First-principles data

When a defect pair of H at an interstitial site and a Ca-on-Hf substitution in monoclinic HfO2 [P21/c, No. 14] (charge -1) is calculated with r2SCAN meta-GGA, the Bader charge of Hf (one atom 3.7 Å from the defect's centre) is 2.63 e and the Bader charge of Hf (one atom 3.8 Å from the defect's centre) is 2.64 e.